GeSi2 [I-4m2] (+2% uniaxial strain along [001], other dimensions held) was studied in Tersoff (force field), where its strain-induced change in total energy equals 3.610 meV/atom and its σ (uniaxial, tension positive) equals 2.747 GPa. Within PET-MAD-S 1.6 (machine-learned potential), orthorhombic Ba$_2$In$_2$O$_5$ (uniaxial strain ε = -2.25% along [100]) is found to have a strain-induced change in total energy of 2.509 meV/atom and a σ (uniaxial, tension positive) of -2.046 GPa. ordered InP$_{0.5}$As$_{0.5}$ [P$\bar{4}$m2] ((001)-plane biaxial strain: -1.5%) was studied in GFN1-xTB (tight binding), where its strain-induced change in total energy equals 2.463 meV/atom and its avg. in-plane stress (+ = tension) equals -0.964 GPa. fluorite-type CoSi$_2$ ((001)-plane biaxial strain: -3%) was studied in GFN1-xTB (tight binding), where its strain-induced change in total energy equals 11.41 meV/atom and its avg. in-plane stress (+ = tension) equals -4.045 GPa. Within DFT (PBE), CaF2 [Fm-3m] (+2% biaxial strain in the (001) plane) is found to have a strain-induced change in total energy of 5.702 meV/atom and an avg. in-plane stress (+ = tension) of 3.261 GPa. Within DFT (PBE), a two-dimensional (2D) nanosheet of ordered Zr$_{0.5}$Ti$_{0.5}$SeTe (both in-plane lattice constants changed by +1.5%) (remark: doubtful) is found to have a strain-induced change in total energy of 3.933 meV/atom. Within DFT (PBEsol), W$_3$GeSi$_5$ [Cm] ((010)-plane biaxial strain: -1%) is found to have a strain-induced change in total energy of 5.100 meV/atom and an avg. in-plane stress (+ = tension) of -6.080 GPa. Within optB88-vdW, orthorhombic BiNbTe4 [Imma] (-0.5% biaxial strain in the (010) plane) is found to have a strain-induced change in total energy of 0.227 meV/atom and an avg. in-plane stress (+ = tension) of -0.202 GPa. Pt$_2$PdNiSi$_4$ [Pm] ((100)-plane biaxial strain: +2%) was studied in MACE-MPA-0 (machine-learned potential), where its strain-induced change in total energy equals 8.224 meV/atom and its avg. in-plane stress (+ = tension) equals 4.427 GPa. Within MACE-MPA-0 (machine-learned potential), Hg$_2$Nb$_2$O$_7$ [Fd$\bar{3}$m] ((001)-plane biaxial strain: +1%, cell clamped out of plane) is found to have a strain-induced change in total energy of 2.534 meV/atom and an avg. in-plane stress (+ = tension) of 2.876 GPa. 8H-SiC (uniaxial [0001] strain of -4.5%, laterally clamped) was studied in EDIP (force field), where its strain-induced change in total energy equals 30.57 meV/atom and its σ (uniaxial, tension positive) equals -21.26 GPa. Within DFT (PBEsol), ordered LiTa$_{0.5}$Nb$_{0.5}$O$_3$ [R3] (uniaxial [11$\bar{2}$0] strain of -4.5%, laterally clamped) is found to have a strain-induced change in total energy of 16.21 meV/atom and a σ (uniaxial, tension positive) of -10.67 GPa.